Computed values

Si$_3$CGe$_2$ (Imm2), (1 0 0) face, 7.3 Å thick film
functional: DFT (LDA)
remark: doubtful: it includes the strain energy of another functional's geometry
surface energy: 1.28 J/m2

LaBiI$_6$, neutral lanthanum antisite on the bismuth site (La$_{\mathrm{Bi}}$) in a sheet, supercell size: 32 atoms
functional: DFT-PBE
ionization potential: 6.75 eV